{"compound": "In4TeSeS2", "system": "sheet, +2% uniaxial strain in its plane, at right angles to a shortest lattice vector", "method": "GLLB-SC", "hole effective mass (harmonic mean over directions) [m_e]": 0.293}
{"compound": "TaNbN2 (tantalum niobium nitride)", "space_group": "Pmm2, orthorhombic", "system": "ordered, space group Pmm2, 50% unlike pairs", "method": "r2SCAN", "DOS near E_F (about ±0.4 eV) [states/eV per atom]": 0.061}